With transition-state theory on ωB97M-V//r2SCAN+rVV10, we obtain for acetic acid adsorbed on methylated amorphous SiO₂ as a model for SiOCH, with 2.8 Si–CH₃ nm⁻² and 1.4 OH nm⁻² (surface cell area 1.45 nm², p = 10 Pa) (remark: not checked against measurements; a lower, reacted state exists; one patch of a glass that a learned potential made; the slab may have a lower form) a log₁₀ of the equilibrium fractional surface coverage of the undissociated molecule at 250 °C, reactions excluded of -5.5.
With transition-state theory on optB88-vdW//r2SCAN+rVV10, we obtain for pentakis(dimethylamido)tantalum adsorbed on a full inhibitor layer of bis(dimethylamino)dimethylsilane (bound by SiMe2(NMe2)2 → SiC6H17N2* + ½ H2; 1.9 per nm²) on bare Ru(0001) (1.57 nm² cell, gas at 10 Pa) (remark: not checked against measurements; with estimated vibrations) a log₁₀ of the equilibrium fractional surface coverage of the undissociated molecule at 250 °C, reactions excluded of -7.8.
Calculations on (cyclopentadienyl)trimethoxohafnium adsorbed on a full inhibitor layer of acetylacetone (enol) (bound by Hacac → C5H7O2* + ½ H2; 2.7 per nm²) on bare (110) face of tungsten (surface cell area 1.48 nm², p = 10 Pa) with transition-state theory on rev-vdW-DF2//r2SCAN+rVV10 (remark: not checked against measurements; with estimated vibrations) yield a log₁₀ of the equilibrium fractional surface coverage of the undissociated molecule at 250 °C, reactions excluded of -10.1.
Calculations on (cyclopentadienyl)tris(dimethylamido)hafnium adsorbed on a full inhibitor layer of 3-hexyne (bound by hexyne + H* → C6H11*; 2.5 per nm²) on amorphous HfO₂ with 6.7 OH/nm² (surface cell area 1.19 nm², p = 10 Pa) with transition-state theory on rev-vdW-DF2//r2SCAN+rVV10 (remark: not checked against measurements; one patch of a glass that a learned potential made; with estimated vibrations) yield a log₁₀ of the equilibrium fractional surface coverage of the undissociated molecule at 250 °C, reactions excluded of -9.5.
Calculations on HfI4 adsorbed on β-phase Si₃N₄(0001) covered by 6.0 OH and 6.0 NH per nm² (surface cell area 1.50 nm², p = 10 Pa) with transition-state theory on r2SCAN+rVV10 (remark: not checked against measurements; includes a surface proton's move; the slab has a lower form) yield a log₁₀ of the equilibrium fractional surface coverage of the undissociated molecule at 250 °C, reactions excluded of -0.5.
Calculations on MoO2Cl2 adsorbed on a full inhibitor layer of ethanethiol (bound by EtSH + OH* → C2H5S* + H2O; 4.5 per nm²), less one molecule per cell, on amorphous Al₂O₃ with 7.2 OH/nm² (surface cell area 1.11 nm², p = 10 Pa) with transition-state theory on optB88-vdW//r2SCAN+rVV10 (remark: not checked against measurements; one patch of a glass that a learned potential made; the slab has a lower form; with estimated vibrations) yield a log₁₀ of the equilibrium fractional surface coverage of the undissociated molecule at 400 °C, reactions excluded of -5.5.
With transition-state theory on r2SCAN+rVV10, we obtain for CF3COOH adsorbed on bare TiN(100) (1.16 nm² cell, gas at 10 Pa) (remark: not checked against measurements) a log₁₀ of the equilibrium fractional surface coverage of the undissociated molecule at 250 °C, reactions excluded of 0.0.